## CdLa₃ in Pm-3m, #221
AM05 results
volume: 30.8 Å³/atom

## Be₄HgS₅ in I-4m2, #119, uniaxial strain ∥ [110]: -2%
r2SCAN results
energy relative to the unstrained cell: 1.925 meV/atom
uniaxial stress, positive in tension: -1.855 GPa

## In₂MnSc₃ in P4/mmm, #123
r2SCAN results
remark: doubtful
shear modulus (Hill average): 24.10 GPa
Young's modulus (Hill average): 64.81 GPa
elastic constant C11: 92.46 GPa
elastic constant C12: 47.64 GPa
elastic constant C13: 68.32 GPa
elastic constant C33: 72.18 GPa

## wurtzite BP, +2.25% biaxial strain parallel to (11-20), zero out-of-plane strain
LDA results
energy relative to the unstrained cell: 16.23 meV/atom
mean in-plane stress, positive in tension: 9.844 GPa